DFT results

With r2SCAN+rVV10//rev-vdW-DF2, we obtain for the reaction SiH2N(CH3)2* → SiHN(CH3)2* + H* on Ni-terminated δ-Ni2Si(100) (axes b < a < c) (remark: the same calculation in rev-vdW-DF2 missed its lab check) an activation barrier from the adsorbed reactant of 0.31 eV.